DFT results

Q: What does r²SCAN+rVV10 give for SrS4O13 (space group P1)?
A: The atomic volume is 14.2 Å³ per atom.